Simulation summary

At the r²SCAN level, CaInVF<sub>6</sub> [#149] (-2.25% axial strain in the [0001] direction) (remark: without LO-TO splitting) shows a top optical phonon of 501 cm-1.
At the LDA level, BaSrGe [F-43m] (remark: without LO-TO splitting) shows a top optical phonon of 118 cm-1.